NiSi [Pnma, #62], H at a vacancy trap on the Ni sublattice, H next to 1 Ni and 1 Si
functional: RPBE on rescaled r2SCAN geometries
remark: not checked against measurements
ZPE-uncorrected E_bind(H_i–vacancy) with attraction taken as positive: 0.32 eV
H–vacancy binding energy (relative to interstitial H, positive for attraction, with r2SCAN ZPE correction): 0.30 eV

(100) face of Cu2O with 5.6 bridging OH groups per square nanometer, as a model of natively oxidized copper, against amorphous SiO2 with 4.1 OH groups per square nanometer, initial uptake of bis(cyclopentadienyl)dihydridomolybdenum with no inhibitor, precursor at 10 Pa
functional: transition-state theory on r2SCAN+rVV10 (no better than guessing on published processes)
remark: this method missed its lab check on sticking probabilities; first steps on ideal surfaces, not a film's selectivity; one patch of a glass that a learned potential made; the limits are for a further step that takes 1 s or no time; the slab has a lower form; this approach missed its lab check on selectivity; uptake on SiO2 may be too high; uptake on oxidised Cu may be too low
lower bound of log10 of the oxidized-Cu-to-SiO2 uptake-rate ratio at 150 °C: -12.2
lower bound of log10 of the oxidized-Cu-to-SiO2 uptake-rate ratio at 250 °C: -6.2
lower bound of log10 of the oxidized-Cu-to-SiO2 uptake-rate ratio at 350 °C: -4.8
log10(rox-Cu/r_SiO2) upper bound (150 °C): -4.7
log10(rox-Cu/r_SiO2) upper bound (250 °C): -4.0
log10(rox-Cu/r_SiO2) upper bound (350 °C): -3.4

Si, complex of a substitutional Zn dopant and a substitutional Ga dopant, charge -1, atom: Zn with 3 Si at 2.32 Å and 1 Ga at 2.88 Å, part of the defect
functional: r2SCAN ΔSCF
remark: such values missed their lab check, which had only other elements; one k-point can split like atoms by about 0.3 eV
Zn 2p core-level binding energy shift relative to substitutional Zn on the Si site in charge state -2: 0.94 eV
initial-state component of the Zn 2p XPS chemical shift, referenced to zinc substituting for silicon in the -2 charge state: 0.69 eV
final-state relaxation contribution to the Zn 2p BE shift (reference: Zn on the Si sublattice at charge -2): 0.25 eV

H2O/GaN(10-10) adsorption system with a bare substrate, coverage 1.01 per nm², reacted: split into OH (on Ga) and H (on N), 1 O-H bond opened
functional: rev-vdW-DF2//r2SCAN+rVV10
remark: not checked against measurements
ΔE_ads, reactive, from the gas phase (exothermic < 0): -2.25 eV

otherwise H-covered Si(001)-2×1 with unrebonded SB steps, reaction CH3* + H* → CH4(g) (recombinative desorption) at two neighbouring atoms of a step's edge (Si-CH3 and Ge-H), 4.73 nm² cell
functional: r2SCAN+rVV10
transition-state interatomic distance of the C–H bond made in the reaction: 1.35 Å
R(Si-C) in the transition-state geometry, bond broken: 2.12 Å
R(Ge-H) in the transition-state geometry, bond broken: 1.97 Å
lower bound on the magnitude of the imaginary frequency at the transition state: 1175 cm-1

gaseous (dimethylamino)silane (SiH3(NMe2)), C atom (bonded to 3 H and N; one of 2 alike), isolated molecule
functional: r2SCAN on r2SCAN+rVV10 geometries
ground-state partial charge on C from Bader analysis: 0.37 e
C Bader charge (core-hole state, incl. hole charge): -0.75 e

decomposition of surface-bound IrF6 to surface-bound IrF5 and fluorine adatom on Ir(111)
functional: RPBE//rev-vdW-DF2
remark: this method puts whole depositions too far uphill
reaction energy for separately adsorbed reactants and products: -0.29 eV

single tungsten solute atom on a substitutional site 1.8 Å below the (100) surface of copper
functional: r2SCAN+rVV10 on rescaled rev-vdW-DF2 geometries
remark: the same calculation in rev-vdW-DF2 missed its lab check on pure metals
substitution energy of W for Cu relative to bulk W and bulk Cu: 2.21 eV
energy of the impurity at this site relative to the same kind of site 5.4 Å deep (negative means more stable here): 0.01 eV

Ni segregant at the Σ3 (112)[1-10] STGB in bcc Mo, one solute atom per 0.73 nm²
functional: DFT (PBEsol)
remark: only its sign in r2SCAN was checked against measurements
Rice-Wang change in cleavage work per impurity atom (negative when embrittling), impurity at its minimum-energy site on either cleaved surface: -0.61 eV

the gas-phase reaction Mn(MeCp)(CO)3 + HF → MnF(CO)3 + MeCpH
functional: r2SCAN-D4//PBE0-D3(BJ)
remark: not checked against measurements
reaction enthalpy at 298 K: 177.9 kJ mol⁻¹

C(CH3)(O)CHCHCHCH ring adsorbed on Ru(0001)
functional: rev-vdW-DF2
remark: this method missed its lab check
formation energy w.r.t. CH4(g) + H2O(g) + H2(g): 4.79 eV

bare CoSi2(111), ending in a Si-Co-Si trilayer, N atom (bonded to 2 H and C, and to Si of the surface) of intact adsorbed MeNH2, coverage 0.91 per nm²
functional: RPBE ΔSCF on r2SCAN+rVV10 geometries
remark: its lab check passed, but had no case like this
BE(N 1s) relative to the Fermi edge with single-line experimental calibration: 400.93 eV

amorphous SiO2 with 4.1 OH per nm², carrying the product of O-H* + RuCpEt(CO)2 → O-Ru(C5H5)(CO)2* + C2H6, reaction Ru(C5H5)(CO)2* + H2 → RuH(C5H5)(CO)2* + H* (with that H on an atom that held the fragment, and then RuC7H6O2 leaves to the gas), 1.45 nm² cell
functional: r2SCAN+rVV10
remark: one patch of a glass that a learned potential made; the precursor's own reaction is doubtful; the slab has a lower form
dTS(H–O) of the bond formed in the reaction: 2.11 Å
dTS(Ru–H) of the bond formed in the reaction: 2.37 Å
H-H separation in the transition state, bond broken in the reaction: 0.76 Å
lower bound on ν_imag of the transition state: 315 cm-1
ΔZPE‡ relative to the separated reactants: 0.08 eV

amorphous InGaZnO4 (cooled at 3 K/ps), In atom (bonded to 5 O; 2.67 Å from the defect) at interstitial H (charge -1; as a hydroxyl; nearest metals Ga at 2.3 Å, Ga at 2.5 Å, In at 2.7 Å, In at 2.9 Å and Ga at 2.9 Å)
functional: r2SCAN meta-GGA
remark: such values missed their lab check, which had only other elements; a learned potential made the glass; it may ionize in a larger cell; metals trap two of the electrons, and in HSE06 such forms are almost never as stable as charge +1; includes a lasting rearrangement of the glass
¹¹⁵In nuclear quadrupole coupling constant (C_Q): 141 MHz
EFG asymmetry parameter η: 0.54

aqueous oxidation of the Ge-Ge bond of Ge(GeH3)(OH)2-GeH3 (a cluster model of germanium) by peracetic acid with HF, 3 further explicit waters, etchant at 1 mol/L, its parts already together, multistep oxidation
functional: PBE0-D3(BJ)/SMD//B3LYP-D4
remark: this method missed its lab check; no saddle was found, so a constrained structure stands in for it
free energy of the Ge–O bond-forming transition state TS1 relative to the isolated reactants at 25 °C: 53.4 kJ mol⁻¹

gaseous SnF3I, name: trifluoroiodotin
functional: ωB97M-V//ωB97X-D3(BJ)
remark: not checked against measurements; probably a little low, as the bonds to iodine come out too short
vertical EA: 1.45 eV
vertical photodetachment energy of the anion: 3.72 eV